| compound | space group | case | method | remark | result |
|---|---|---|---|---|---|
| amorphous Si3N4 with 4.3 NH2 and 4.3 NH per nm² | - | reaction N-H* + HfI4 → N-HfI3* + HI, 1.16 nm² cell, gas at 10 Pa | transition-state theory on optB88-vdW//r2SCAN+rVV10 | r2SCAN+rVV10 missed its lab check on sticking probabilities; includes a surface proton's move; its edge-sharing tetrahedra may be unusually reactive; one patch of a glass that a learned potential made; the slab has a lower form | Ea(from adsorbed state, 250 °C) in the Arrhenius rate law 0.93 eV; lg(k/s⁻¹) for the reaction starting from the adsorbed state, 250 °C 2.8 |
| Fe-doped tetragonal (P42/nmc) HfO2 with Fe on 18.8% of cation sites and compensating vacancies on 4.69% of O sites | - | zero external stress, random alloy modelled by one Hf26Fe6O61 SQS | r2SCAN+rVV10 | not checked against measurements; the tetragonal cell is distorted, and is tetragonal only on average | ε∞ (mean) 5.00 |
| brookite TiO2(010) (Pbca, free-standing slab, 6 cation layers) | - | hkl relative to a 9.2 Å × 5.4 Å × 5.1 Å cell, unpassivated | r2SCAN+rVV10 | not checked against measurements; these methods wrongly put other TiO2 phases below rutile | energy relative to bulk rutile (P42/mnm) 297.4 meV per cation; energy of the parent bulk crystal relative to bulk rutile (P42/mnm) -15.8 meV per cation |
| amorphous In-Ga-Zn oxide (In:Ga:Zn = 3:1:2) | - | O atom (bonded to 2 In and 1 Ga at 1.87 to 2.12 Å), defect-free, quenched sample 6 | HSE06 on r2SCAN geometries | such values missed their lab check; a learned potential made the glass | ¹⁷O quadrupole coupling C_Q (eQV_zz/h) 4.88 MHz |
| cyclo[C(CHCH3)CHCHCHCH]_ad + O_ad → cyclo[C(CHCH2)CHCHCHCH]_ad + OH_ad on the (111) surface of Rh | - | - | harmonic transition-state theory on r2SCAN+rVV10//rev-vdW-DF2 | the same calculation in rev-vdW-DF2 missed its lab check on barriers; the slab's lower magnetic state isn't used | log10 of the forward rate constant in s⁻¹ at 200 °C, per site at unit coverages -0.2; log10 of the forward rate constant in s⁻¹ at 300 °C, per site at unit coverages 2.0; log10 of the forward rate constant in s⁻¹ at 400 °C, per site at unit coverages 3.6; 300 °C reverse rate constant per site at unit coverages, log10(k/s⁻¹) 2.3 |
| second transition state in the aqueous cleavage of the B-O bond of B(OH)2-OPO(OH)2 (a cluster model of borophosphosilicate glass) by acid hydrolysis with H3O⁺ | - | 3 further explicit waters, etchant at 1 mol/L, associative path; at this point: H transfer | ωB97M-V/SMD//B3LYP-D4 | - | Wiberg bond order between the central B and the leaving O 0.67; IAO partial charge of the central B 0.92 e; IAO partial charge of the leaving oxygen atom -0.86 e |
| aqueous Sc(OH)2(H2O)-OSc(OH)2(H2O) + OH⁻ reaction (Sc–O cleavage, Sc2O3 cluster model) | - | 3 additional explicit water molecules, 1 M etchant, hydrolysis | PBE0-D3(BJ)/SMD//B3LYP-D4 | this method missed its lab check; the metal has fewer neighbors than in many solids, so may react far more easily than its film; the metal may hold too few waters; ωB97M-V's barriers on metals are below measured ones; forms with a further bridge, which can be much lower, were left out | Gibbs free energy barrier at 25 °C (largest rise from the reactants or any preceding minimum) 47.1 kJ mol⁻¹; log10(k_Eyring/s⁻¹) per bond at 25 °C with 1 mol/L etchant 4.5 |
| pair of neutral Te and Lu atoms in vacuum | - | state: lowest found, energy reference: free atoms | scalar-relativistic Hartree-Fock | not checked against measurements | pair interaction energy at an interatomic distance of 1.5 Å 41.10 eV; pair interaction energy at an interatomic distance of 1.6 Å 28.55 eV; pair interaction energy at an interatomic distance of 1.8 Å 12.66 eV; pair interaction energy at an interatomic distance of 2 Å 4.295 eV; pair interaction energy at an interatomic distance of 2.2 Å 0.008 eV; pair interaction energy at an interatomic distance of 2.4 Å -1.931 eV |
| gas-phase dissociative electron attachment e⁻ + GaMe(NH2)2 → GaMe(NH2) + NH2⁻ | - | - | B2GP-PLYP-D3(BJ)//ωB97X-D3(BJ) | not checked against measurements | thermochemical threshold Eth(0 K) 3.23 eV |
| H-covered 4H-SiC(000-1) with bilayer steps, apart from the reacting sites | - | reaction B(CH3)3(g) → B(CH3)2* + CH3* (dissociative adsorption; B(CH3)2 goes to the C atom and CH3 to the Si atom) at an atom of a step's edge and a top atom bonded to it (bare Si and bare C), 2.62 nm² surface cell | HSE06-D3(BJ)//r2SCAN+rVV10 | not checked against measurements | binding energy before reaction (negative if bound) -1.09 eV; energy of reaction, from isolated reactants to product -3.02 eV |
| diamond cubic Si | Fd-3m | substitutional Gd dopant (GdSi) | hybrid DFT (HSE06) | not converged with the cell's size; a charge may not be stable; not checked against measurements; 4f levels left out | trap level Et − Ev (+/0) 0.45 eV; trap depth Ec − Et (+/0) 0.69 eV; trap level Et − Ev (0/-) 0.62 eV; trap depth Ec − Et (0/-) 0.52 eV |
| Nb4CoSi | P4/mcc | r2SCAN structure | HSE06 + Boltzmann transport with a constant relaxation time | the same calculation in r2SCAN missed its lab check on Hall coefficients for a constant mean free path; a component's sign depends on the scattering that is assumed | ordinary Hall coefficient for B ∥ a and ωcτ ≪ 1 at 295 K (RH < 0 for electrons) 1.64 ×10⁻¹⁰ m³/C; low-field ordinary Hall coeff. (295 K, B ∥ c, n-type negative) 4.37 ×10⁻¹⁰ m³/C; ordinary ⟨RH⟩ (295 K, B → 0, orientation average) 2.55 ×10⁻¹⁰ m³/C |